DFT results

The 14 O atoms (those within 4 Å of the defect) at an O vacancy (charge +2; the missing O was bonded to 3 Ga; nearest metals Ga at 2.3 Å, Ga at 2.3 Å, Ga at 2.9 Å, Ga at 3.0 Å and Zn at 3.3 Å) in amorphous gallium zinc oxide with an atomic Ga:Zn ratio of 5:1 was studied in DFT-r2SCAN (remark: not checked against measurements; a learned potential made the glass; includes a lasting rearrangement of the glass; without the cell's charged background, about 0.2 eV higher per unit of positive charge), where its mean initial-state O 1s binding-energy shift (relative to the same atoms without the defect) equals 0.22 eV.